Computed values

compound, space group, case, method, result
IrRhZnSi, F-43m, "(110) surface plane, slab thickness = 8.4 Å", r2SCAN+D3(BJ)+SOC, theoretical E_gap 0.00 eV
HfTa3C2As2, P3m1, "Pb_As center (next to 3 Hf and 3 Ta), 1/8 substitution", HSE06, substitutional energy 2.84 eV